(100) orthorhombic ZnHgS<sub>2</sub> surface (Pna2<sub>1</sub>), 10.2 Å film by Stillinger-Weber (force field) => surface energy 0.78 J/m²
(110) tetragonal Cr<sub>2</sub>W<sub>3</sub> surface (P4/mmm), 6.4 Å film by PET-OMat-S (machine-learned potential) => surface energy 3.19 J/m²
(010) monoclinic RhNb surface (P2<sub>1</sub>/m), 9.1 Å film by r2SCAN => surface energy 2.44 J/m²
(110) tetragonal CuGeP<sub>2</sub> surface (I-42d), 7.5 Å film by optB88-vdW (remark: doubtful: it includes the strain energy of another functional's geometry) => surface energy 1.00 J/m²
(10-10) hexagonal Ga<sub>2</sub>RuSc<sub>6</sub> surface (P-62m), 19.8 Å film by PET-OMat-S (machine-learned potential) => surface energy 1.08 J/m²
(101) tetragonal SnAg<sub>4</sub> surface (I4/m), 10.6 Å film by r²SCAN+D3(BJ)+SOC (remark: doubtful: it includes the strain energy of another functional's geometry) => surface energy 1.17 J/m²
(110) tetragonal AgZrHfMg surface (P4mm), 6.7 Å film by LDA (remark: doubtful: it includes the strain energy of another functional's geometry) => surface energy 1.72 J/m²
(100) tetragonal CuCsF<sub>3</sub> surface (I4/mcm), 9.7 Å film by PET-MAD-S 1.6 (machine-learned potential) => surface energy 0.32 J/m²
(010) orthorhombic Al<sub>5</sub>Ni<sub>2</sub>Co<sub>2</sub>Ru surface (Amm2), 6.0 Å film by PBEsol => surface energy 2.24 J/m²
(110) tetragonal Ir<sub>2</sub>TaTi surface (P4/mmm), 4.1 Å film by r²SCAN+SOC (remark: doubtful: it includes the strain energy of another functional's geometry) => surface energy 2.66 J/m²
(110) tetragonal HfTe<sub>4</sub> surface (P4/mcc), 18.4 Å film by PET-OMat-S (machine-learned potential) => surface energy 0.14 J/m²
(110) cubic AlIrTcTa surface (F-43m), 8.7 Å film by LDA (remark: doubtful: it includes the strain energy of another functional's geometry) => surface energy 2.98 J/m²